With LAK with a full core hole on r2SCAN geometries, we obtain for an O atom (neighbours In at 2.08 Å (which has 6 O), In at 2.12 Å (5 O), In at 2.14 Å (5 O)) in amorphous indium-zinc oxide (2:1 In:Zn) (defect-free, quenched sample 4, 1 eV broadening, energy scale calibrated to ZnO's measured peak) (remark: such values missed their lab check; a learned potential made the glass) an O K-edge absorption onset at a cross section of 0.25 Mb of 531.07 eV, an O K-edge absorption centroid position in the 528–548 eV window of 538.16 eV, a location of the 1st of 2 maxima in the O K-edge absorption cross-section of 532.8 eV and an energy of the 2nd of 2 peaks in the O K-edge XANES of 538.8 eV.

With r2SCAN with half a core hole, we obtain for an O atom (neighbours Zn at 2.01 Å (which has 4 O), Zn at 2.02 Å (4 O), In at 2.09 Å (6 O), In at 2.57 Å (6 O)) in low-density a-InGaZnO₄ (ρ = 4.75 g/cm³) (defect-free, quenched sample 7, 1 eV broadening, energy scale calibrated to ZnO's measured peak) (remark: such values missed their lab check; a learned potential made the glass) an O K-edge absorption onset at a cross section of 0.25 Mb of 531.27 eV, an O K-edge absorption centroid position in the 528–548 eV window of 538.21 eV, a location of the 1st of 3 maxima in the O K-edge absorption cross-section of 535.2 eV, an energy of the 2nd of 3 peaks in the O K-edge XANES of 537.0 eV and an O K-edge absorption peak energy (3rd of 3 peaks) of 541.3 eV.

Calculations on an O atom (neighbours Ga at 1.83 Å (which has 4 O), Ga at 1.92 Å (5 O), In at 2.12 Å (6 O); 3.65 Å from the defect) at an O vacancy (charge 0; the missing O was bonded to 1 In and 2 Ga; nearest metals In at 1.2 Å, Ga at 1.6 Å, Ga at 3.2 Å, Ga at 3.3 Å and Ga at 3.4 Å) in amorphous In-Ga-Zn oxide (In:Ga:Zn = 1:4:1) (1 eV broadening, energy scale calibrated to ZnO's measured peak) with r2SCAN with half a core hole (remark: such values missed their lab check; a learned potential made the glass; includes a lasting rearrangement of the glass) yield an O K-edge absorption onset at a cross section of 0.25 Mb of 531.85 eV, an O K-edge absorption centroid position in the 528–548 eV window of 539.27 eV, a location of the 1st of 3 maxima in the O K-edge absorption cross-section of 533.6 eV, an energy of the 2nd of 3 peaks in the O K-edge XANES of 535.8 eV and an O K-edge absorption peak energy (3rd of 3 peaks) of 541.0 eV.

Calculations on an O atom (neighbours Ga at 1.84 Å (which has 4 O), Zn at 1.90 Å (4 O), Zn at 1.98 Å (4 O)) in amorphous gallium-zinc oxide (1:5 Ga:Zn) (defect-free, quenched sample 2, 1 eV broadening, energy scale calibrated to ZnO's measured peak) with r2SCAN with a full core hole (remark: such values missed their lab check; a learned potential made the glass) yield an O K-edge absorption onset at a cross section of 0.25 Mb of 532.11 eV, an O K-edge absorption centroid position in the 528–548 eV window of 538.36 eV, a location of the 1st of 2 maxima in the O K-edge absorption cross-section of 537.0 eV and an energy of the 2nd of 2 peaks in the O K-edge XANES of 539.6 eV.

With r2SCAN with a full core hole, we obtain for an O atom (neighbours Ga at 1.85 Å (which has 4 O), Ga at 1.89 Å (4 O), Ga at 2.05 Å (5 O); 2.8 Å from the defect) at an O vacancy (charge +2; the missing O was bonded to 1 In and 2 Ga; nearest metals In at 2.1 Å, Ga at 2.2 Å, Ga at 2.4 Å, Ga at 3.0 Å and Ga at 3.7 Å) in amorphous indium-gallium oxide (1:2 In:Ga) (1 eV broadening, energy scale calibrated to ZnO's measured peak) (remark: such values missed their lab check; a learned potential made the glass; includes a lasting rearrangement of the glass) an O K-edge absorption onset at a cross section of 0.25 Mb of 532.20 eV, an O K-edge absorption centroid position in the 528–548 eV window of 538.93 eV, a location of the 1st of 4 maxima in the O K-edge absorption cross-section of 534.5 eV, an energy of the 2nd of 4 peaks in the O K-edge XANES of 539.8 eV, an O K-edge absorption peak energy (3rd of 4 peaks) of 541.3 eV and a 4th peak energy in O K-XANES (of 4 peaks) of 546.5 eV.

With r2SCAN with a full core hole, we obtain for an O atom (of a hydroxyl; neighbours Ga at 1.92 Å (which has 4 O), In at 2.17 Å (6 O), In at 2.46 Å (6 O); H at 0.998 Å; 1.0 Å from the defect) at interstitial H (charge +1; as a hydroxyl; nearest metals Ga at 2.5 Å, In at 2.6 Å, Ga at 2.6 Å, In at 2.7 Å and In at 2.8 Å) in amorphous InGaZnO_x (In/Ga/Zn molar ratio 3/2/1) (1 eV broadening, energy scale calibrated to ZnO's measured peak) (remark: such values missed their lab check; a learned potential made the glass) an O K-edge absorption onset at a cross section of 0.25 Mb of 534.13 eV, an O K-edge absorption centroid position in the 528–548 eV window of 539.48 eV and an E_peak of the O K-edge absorption (single peak) of 540.0 eV.